DFT results

When scandium-doped tetragonal ZrO$_2$ (space group P42/nmc) with Sc on 12.5% of its cation sites and compensating vacancies on 3.12% of its O sites (fully relaxed Zr$_{28}$Sc$_4$O$_{62}$ supercell, one special quasi-random structure) is calculated with DFT-LDA (remark: not checked against measurements), the pseudocubic short-axis length is 5.021 Å, the intermediate-length cell edge in the pseudocubic setting is 5.024 Å and the max(a$_{pc}$, b$_{pc}$, c$_{pc}$) is 5.068 Å.
When C-doped t-Hf$_{0.5}$Zr$_{0.5}$O$_2$ (P42/nmc, 6.25% C on cation sites) (fully relaxed Hf$_{15}$Zr$_{15}$C$_2$O$_{64}$ supercell, one special quasi-random structure) is calculated with GGA-PBEsol (remark: not checked against measurements; the tetragonal cell is distorted, and is tetragonal only on average), the pseudocubic short-axis length is 5.077 Å, the intermediate-length cell edge in the pseudocubic setting is 5.083 Å and the max(a$_{pc}$, b$_{pc}$, c$_{pc}$) is 5.173 Å.
We ran GGA-PBEsol on ZrO$_2$:Ag (6.25 cat%) in the monoclinic P21/c phase with compensating V_O on 4.69% of sites (fully relaxed Zr$_{30}$Ag$_2$O$_{61}$ supercell, one special quasi-random structure) (remark: not checked against measurements) and found that its pseudocubic short-axis length is 5.138 Å, its intermediate-length cell edge in the pseudocubic setting is 5.201 Å and its max(a$_{pc}$, b$_{pc}$, c$_{pc}$) is 5.316 Å.
We ran r²SCAN on polar orthorhombic (Pca21) HfO2 with Ca on 3.12% of the cation sites and compensating vacancies on 1.56% of the O sites (clamped to the polar phase's (001) plane at -1% biaxial strain, in its own lowest orientation, one quasi-random Hf31CaO63 cell) (remark: not checked against measurements) and found that its pseudocubic short-axis length is 4.983 Å, its intermediate-length cell edge in the pseudocubic setting is 5.111 Å and its max(a$_{pc}$, b$_{pc}$, c$_{pc}$) is 5.198 Å.
We ran DFT-LDA on Hf$_{0.5}$Zr$_{0.5}$O$_2$:La (Pca2₁, 6.25% cation-site substitution, 1.56% of O sites vacant for charge balance) (-3% biaxial strain relative to the polar phase's (001) plane, lowest-energy orientation for this phase, one Hf$_{15}$Zr$_{15}$La$_2$O$_{63}$ SQS cell) (remark: not checked against measurements) and found that its pseudocubic short-axis length is 4.872 Å, its intermediate-length cell edge in the pseudocubic setting is 5.068 Å and its max(a$_{pc}$, b$_{pc}$, c$_{pc}$) is 5.287 Å.
When tetragonal (P42/nmc) Hf0.5Zr0.5O2 with Al on 6.25% of the cation sites and compensating vacancies on 1.56% of the O sites (clamped to the polar phase's (111) plane at -2% biaxial strain, in its own lowest orientation, one quasi-random Hf15Zr15Al2O63 cell) is calculated with r2SCAN+rVV10 (remark: not checked against measurements; the tetragonal cell is distorted, and is tetragonal only on average), the pseudocubic short-axis length is 5.063 Å, the intermediate-length cell edge in the pseudocubic setting is 5.080 Å and the max(a$_{pc}$, b$_{pc}$, c$_{pc}$) is 5.204 Å.
We ran GGA-PBEsol on 3.12 cat.% Y + 3.12 cat.% Sc co-doped tetragonal Hf$_{0.5}$Zr$_{0.5}$O$_2$ (P42/nmc) with compensating O vacancies on 1.56% of O sites (fully relaxed Hf$_{15}$Zr$_{15}$YScO$_{63}$ supercell, one special quasi-random structure) (remark: not checked against measurements) and found that its pseudocubic short-axis length is 5.064 Å, its intermediate-length cell edge in the pseudocubic setting is 5.066 Å and its max(a$_{pc}$, b$_{pc}$, c$_{pc}$) is 5.158 Å.
When Sc-doped antipolar orthorhombic Pbca HfO$_2$ with 18.8% Sc on the cation sites and 4.69% charge-compensating O vacancies on the O sites (fully relaxed Hf$_{26}$Sc$_6$O$_{61}$ supercell, one special quasi-random structure) is calculated with GGA-PBEsol (remark: not checked against measurements), the pseudocubic short-axis length is 5.009 Å, the intermediate-length cell edge in the pseudocubic setting is 5.059 Å and the max(a$_{pc}$, b$_{pc}$, c$_{pc}$) is 5.168 Å.
When tetragonal (P42/nmc) Hf0.5Zr0.5O2 with S on 6.25% of the anion sites (stress-free, one quasi-random Hf16Zr16O60S4 cell) is calculated with r2SCAN+rVV10 (remark: not checked against measurements; the tetragonal cell is distorted, and is tetragonal only on average), the pseudocubic short-axis length is 5.146 Å, the intermediate-length cell edge in the pseudocubic setting is 5.170 Å and the max(a$_{pc}$, b$_{pc}$, c$_{pc}$) is 5.290 Å.
We ran r²SCAN on HfO$_2$ (Pca2₁) doped with Ce at 6.25% of the cation sublattice (-2% biaxial strain relative to the polar phase's (001) plane, lowest-energy orientation for this phase, one Hf$_{30}$Ce$_2$O$_{64}$ SQS cell) (remark: not checked against measurements) and found that its pseudocubic short-axis length is 4.957 Å, its intermediate-length cell edge in the pseudocubic setting is 5.163 Å and its max(a$_{pc}$, b$_{pc}$, c$_{pc}$) is 5.288 Å.
When antipolar orthorhombic (Pbca) HfO2 with Zr on 50% of the cation sites, with the dopants filling adjacent cation planes in turn, normal to the polar phase's a axis (supercell of Hf$_{16}$Zr$_{16}$O$_{64}$, σ$_{ij}$ = 0 for all components) is calculated with r2SCAN+rVV10, the pseudocubic short-axis length is 5.011 Å, the intermediate-length cell edge in the pseudocubic setting is 5.065 Å and the max(a$_{pc}$, b$_{pc}$, c$_{pc}$) is 5.240 Å.
When vacancy-compensated antipolar Pbca-ZrO$_2$ (6.25 cation% Y, 3.12 cation% Ce, 1.56% of O sites vacant) (fully relaxed Zr$_{29}$Y$_2$CeO$_{63}$ supercell, one special quasi-random structure) is calculated with GGA-PBEsol, the pseudocubic short-axis length is 5.059 Å, the intermediate-length cell edge in the pseudocubic setting is 5.118 Å and the max(a$_{pc}$, b$_{pc}$, c$_{pc}$) is 5.264 Å.
When ZrO$_2$:Gd (12.5 cat%) in the monoclinic P21/c phase with compensating V_O on 3.12% of sites (-2% biaxial strain relative to the polar phase's (001) plane, lowest-energy orientation for this phase, one Zr$_{28}$Gd$_4$O$_{62}$ SQS cell) is calculated with GGA-PBEsol (remark: not checked against measurements), the pseudocubic short-axis length is 4.997 Å, the intermediate-length cell edge in the pseudocubic setting is 5.173 Å and the max(a$_{pc}$, b$_{pc}$, c$_{pc}$) is 5.412 Å.
When 3.12 cat.% Ga + 3.12 cat.% Sc co-doped tetragonal Hf$_{0.5}$Zr$_{0.5}$O$_2$ (P42/nmc) with compensating O vacancies on 1.56% of O sites (fully relaxed Hf$_{15}$Zr$_{15}$GaScO$_{63}$ supercell, one special quasi-random structure) is calculated with r²SCAN (remark: not checked against measurements), the pseudocubic short-axis length is 5.073 Å, the intermediate-length cell edge in the pseudocubic setting is 5.084 Å and the max(a$_{pc}$, b$_{pc}$, c$_{pc}$) is 5.196 Å.
We ran r²SCAN on lanthanum-doped tetragonal ZrO$_2$ (space group P42/nmc) with La on 12.5% of its cation sites and compensating vacancies on 3.12% of its O sites (0% biaxial strain relative to the polar phase's (111) plane, lowest-energy orientation for this phase, one Zr$_{28}$La$_4$O$_{62}$ SQS cell) (remark: not checked against measurements; the tetragonal cell is distorted, and is tetragonal only on average) and found that its pseudocubic short-axis length is 5.175 Å, its intermediate-length cell edge in the pseudocubic setting is 5.176 Å and its max(a$_{pc}$, b$_{pc}$, c$_{pc}$) is 5.252 Å.
When scandium-doped tetragonal ZrO$_2$ (space group P42/nmc) with Sc on 18.8% of its cation sites and compensating vacancies on 4.69% of its O sites (fully relaxed Zr$_{26}$Sc$_6$O$_{61}$ supercell, one special quasi-random structure) is calculated with GGA-PBEsol (remark: not checked against measurements), the pseudocubic short-axis length is 5.063 Å, the intermediate-length cell edge in the pseudocubic setting is 5.066 Å and the max(a$_{pc}$, b$_{pc}$, c$_{pc}$) is 5.085 Å.
When Sc/Nb-codoped HfO$_2$ in the antipolar Pbca phase, 3.12 cation% Sc and 3.12 cation% Nb (fully relaxed Hf$_{30}$ScNbO$_{64}$ supercell, one special quasi-random structure) is calculated with GGA-PBEsol (remark: not checked against measurements), the pseudocubic short-axis length is 4.985 Å, the intermediate-length cell edge in the pseudocubic setting is 5.042 Å and the max(a$_{pc}$, b$_{pc}$, c$_{pc}$) is 5.213 Å.
When the P21/c monoclinic phase of ZrO$_2$ with Ge dopants occupying 9.38% of cation sites (fully relaxed Zr$_{29}$Ge$_3$O$_{64}$ supercell, one special quasi-random structure) is calculated with DFT-LDA (remark: not checked against measurements), the pseudocubic short-axis length is 5.066 Å, the intermediate-length cell edge in the pseudocubic setting is 5.098 Å and the max(a$_{pc}$, b$_{pc}$, c$_{pc}$) is 5.298 Å.
When Si-doped t-ZrO$_2$ (P42/nmc, 18.8% Si on cation sites) (fully relaxed Zr$_{26}$Si$_6$O$_{64}$ supercell, one special quasi-random structure) is calculated with GGA-PBEsol (remark: not checked against measurements; the tetragonal cell is distorted, and is tetragonal only on average), the pseudocubic short-axis length is 4.994 Å, the intermediate-length cell edge in the pseudocubic setting is 5.020 Å and the max(a$_{pc}$, b$_{pc}$, c$_{pc}$) is 5.221 Å.
When antipolar orthorhombic (Pbca) Hf0.5Zr0.5O2 with Ga on 6.25% of the cation sites and Ta on 6.25% of the cation sites (stress-free, one quasi-random Hf14Zr14Ga2Ta2O64 cell) is calculated with DFT-LDA (remark: not checked against measurements), the pseudocubic short-axis length is 4.943 Å, the intermediate-length cell edge in the pseudocubic setting is 4.997 Å and the max(a$_{pc}$, b$_{pc}$, c$_{pc}$) is 5.169 Å.
When Hf$_{0.5}$Zr$_{0.5}$O$_2$ (Pca2₁) doped with Ti at 6.25% of the cation sublattice (-1% biaxial strain relative to the polar phase's (111) plane, lowest-energy orientation for this phase, one Hf$_{15}$Zr$_{15}$Ti$_2$O$_{64}$ SQS cell) is calculated with r²SCAN (remark: not checked against measurements), the pseudocubic short-axis length is 5.012 Å, the intermediate-length cell edge in the pseudocubic setting is 5.047 Å and the max(a$_{pc}$, b$_{pc}$, c$_{pc}$) is 5.236 Å.
When ZrO$_2$:Al (18.8 cat%) in the monoclinic P21/c phase with compensating V_O on 4.69% of sites (fully relaxed Zr$_{26}$Al$_6$O$_{61}$ supercell, one special quasi-random structure) is calculated with GGA-PBEsol (remark: not checked against measurements), the pseudocubic short-axis length is 5.057 Å, the intermediate-length cell edge in the pseudocubic setting is 5.127 Å and the max(a$_{pc}$, b$_{pc}$, c$_{pc}$) is 5.235 Å.
We ran r2SCAN+rVV10 on Ga-doped antipolar orthorhombic Pbca Hf$_{0.5}$Zr$_{0.5}$O$_2$ with 6.25% Ga on the cation sites and 1.56% charge-compensating O vacancies on the O sites (+3% biaxial strain relative to the polar phase's (001) plane, lowest-energy orientation for this phase, one Hf$_{15}$Zr$_{15}$Ga$_2$O$_{63}$ SQS cell) (remark: not checked against measurements) and found that its pseudocubic short-axis length is 4.883 Å, its intermediate-length cell edge in the pseudocubic setting is 5.178 Å and its max(a$_{pc}$, b$_{pc}$, c$_{pc}$) is 5.401 Å.
We ran r2SCAN+rVV10 on La-doped antipolar orthorhombic Pbca Hf$_{0.5}$Zr$_{0.5}$O$_2$ with 6.25% La on the cation sites and 1.56% charge-compensating O vacancies on the O sites (fully relaxed Hf$_{15}$Zr$_{15}$La$_2$O$_{63}$ supercell, one special quasi-random structure) (remark: not checked against measurements) and found that its pseudocubic short-axis length is 5.041 Å, its intermediate-length cell edge in the pseudocubic setting is 5.110 Å and its max(a$_{pc}$, b$_{pc}$, c$_{pc}$) is 5.269 Å.